ωB97M-V/C-PCM//B3LYP-D4 gives Ti–O bond cleavage in Ti(OH)2F-OTi(OH)3 (a cluster model of TiO2) by F⁻ in aqueous solution (3 further explicit waters, etchant at 1 mol/L, a path on which the metal first binds the new group) (remark: this method missed its lab check; the metal has fewer neighbors than in many solids, so may react far more easily than its film; the metal may hold too few waters; ωB97M-V's barriers on metals are below measured ones; forms with a further bridge, which can be much lower, were left out) an effective activation Gibbs energy at 25 °C (maximum rise above the lowest preceding minimum, reactants included) of 47.8 kJ/mol and a log10 of the per-bond transition state theory rate in s⁻¹ at 25 °C in 1 M etchant of 4.4.

r²SCAN-D4/SMD//B3LYP-D4 predicts that Si–Si bond oxidation by HO2⁻ in water at a SiF2-Si edge site of the H-capped Si10 cage cluster modeling Si(100) (3 further explicit waters, etchant at 1 mol/L, multistep oxidation) (remark: this method missed its lab check; rough, as its top isn't a saddle) has an effective activation Gibbs energy at 25 °C (maximum rise above the lowest preceding minimum, reactants included) of 26.1 kJ/mol and a log10 of the per-bond transition state theory rate in s⁻¹ at 25 °C in 1 M etchant of 8.2.

ωB97M-V/SMD//B3LYP-D4 predicts that the aqueous Si-Si bond oxidation reaction Si(SiH3)2(OH)-SiH3 + H2O2 (cluster model of silicon) (6 further explicit waters, etchant at 1 mol/L, an alternative to the lowest path found, multistep oxidation) (remark: this method missed its lab check) has an effective activation Gibbs energy at 25 °C (maximum rise above the lowest preceding minimum, reactants included) of 94.3 kJ/mol.

LC-ωPBE-D3(BJ)/SMD//B3LYP-D4 gives the aqueous cleavage of the B-O bond of B(OH)2-OSi(OH)3 (a cluster model of borosilicate glass) by water (helped by H2PO4⁻) (3 further explicit waters, etchant at 1 mol/L, associative path) (remark: this method missed its lab check) an effective activation Gibbs energy at 25 °C (maximum rise above the lowest preceding minimum, reactants included) of 26.5 kJ/mol and a log10 of the per-bond transition state theory rate in s⁻¹ at 25 °C in 1 M etchant of 8.1.